With HSE06 on r2SCAN+rVV10 geometries, we obtain for zinc blende ZnO doped with Al on 12.5% of cation sites, charge-compensated by cation vacancies on 6.25% of cation sites (stress-free, Zn39Al6O48 SQS supercell, one configuration) (remark: not checked against measurements) an energy relative to the wurtzite phase of 28.2 meV per formula unit.
With r2SCAN, we obtain for Ca-doped layered hexagonal ZnS (4.17% of cation sites, layers held flat) (stress-free, Zn46Ca2S48 SQS supercell, one configuration) (remark: not checked against measurements) an energy relative to the wurtzite phase of 316.5 meV per formula unit.
Calculations on layered hexagonal phase of AlN containing gallium at 12.5% and gadolinium at 12.5% of the cation sites, constrained to stay flat (stress-free, Al36Ga6Gd6N48 SQS supercell, one configuration) with HSE06 on r2SCAN+rVV10 geometries (remark: not checked against measurements) yield an energy relative to the wurtzite phase of 263.4 meV per formula unit.
Calculations on zincblende AlN with 8.33% of the cations replaced by Si and 8.33% of the anions by C (stress-free, Al44Si4C4N44 SQS supercell, one configuration) with PBEsol (remark: not checked against measurements) yield an energy relative to the wurtzite phase of 32.1 meV per formula unit.
With PBEsol, we obtain for rock salt-type GaN:Mg,Sn (4.17% Mg, 4.17% Sn, relative to all cations) (stress-free, Ga44Mg2Sn2N48 SQS supercell, one configuration) (remark: the same calculation in r2SCAN+rVV10 missed its lab check) an energy relative to the wurtzite phase of 779.4 meV per formula unit.
With PBEsol, we obtain for rock salt AlN with As on 2.08% of the anion sites (fully relaxed Al48N47As supercell) (remark: the same calculation in r2SCAN+rVV10 missed its lab check) an energy relative to the wurtzite phase of 269.2 meV per formula unit.
Calculations on ZnO with 12.5% cation-site Ga doping compensated by 6.25% cation-site vacancies in the layered-hexagonal (h-BN-type) phase, layers held planar (stress-free, Zn39Ga6O48 SQS supercell, one configuration) with LDA (remark: not checked against measurements) yield an energy relative to the wurtzite phase of 74.1 meV per formula unit.
Calculations on layered hexagonal (held flat) GaN with Li on 4.17% of the cation sites and Si on 8.33% of the cation sites (stress-free, one quasi-random Ga42Si4Li2N48 cell) with HSE06 on r2SCAN+rVV10 geometries (remark: not checked against measurements) yield an energy relative to the wurtzite phase of 468.6 meV per formula unit.
With HSE06 on r2SCAN+rVV10 geometries, we obtain for rock salt AlN with Be on 8.33% of the cation sites and Ge on 8.33% of the cation sites (stress-free, one quasi-random Al40Be4Ge4N48 cell) (remark: the same calculation in r2SCAN+rVV10 missed its lab check) an energy relative to the wurtzite phase of 383.0 meV per formula unit.
Calculations on zinc blende ZnO doped with Hf on 4.17% of cation sites, charge-compensated by cation vacancies on 4.17% of cation sites (stress-free, Zn44Hf2O48 SQS supercell, one configuration) with r2SCAN (remark: not checked against measurements) yield an energy relative to the wurtzite phase of 2.6 meV per formula unit.
Calculations on zinc blende Al0.67Sc0.33N with Zn on 2.08% of the cation sites and O on 2.08% of the anion sites (stress-free, one quasi-random Al31Sc16ZnN47O cell) with PBEsol (remark: not checked against measurements) yield an energy relative to the wurtzite phase of 99.7 meV per formula unit.
With LDA, we obtain for B3-type AlN with cation-site occupancies of 12.5% Mg and 12.5% Hf (stress-free, Al36Mg6Hf6N48 SQS supercell, one configuration) (remark: not checked against measurements) an energy relative to the wurtzite phase of 108.9 meV per formula unit.
Calculations on rock salt-type AlN:Mg,Ge (4.17% Mg, 4.17% Ge, relative to all cations) (stress-free, Al44Mg2Ge2N48 SQS supercell, one configuration) with r2SCAN+rVV10 (remark: this method missed its lab check) yield an energy relative to the wurtzite phase of 322.1 meV per formula unit.
Calculations on layered hexagonal phase of AlN containing beryllium at 4.17% and tin at 4.17% of the cation sites, constrained to stay flat (stress-free, Al44Be2Sn2N48 SQS supercell, one configuration) with r2SCAN+rVV10 (remark: not checked against measurements) yield an energy relative to the wurtzite phase of 245.2 meV per formula unit.
Calculations on layered hexagonal phase of ZnO containing sodium at 16.7% and indium at 16.7% of the cation sites, constrained to stay flat (stress-free, Zn32Na8In8O48 SQS supercell, one configuration) with r2SCAN (remark: not checked against measurements) yield an energy relative to the wurtzite phase of 33.9 meV per formula unit.
Calculations on rs-Al0.67Sc0.33N doped with 2.08 cation% Hf and 2.08 anion% C (stress-free, Al31Sc16HfCN47 SQS supercell, one configuration) with LDA (remark: the same calculation in r2SCAN+rVV10 missed its lab check) yield an energy relative to the wurtzite phase of 1.5 meV per formula unit.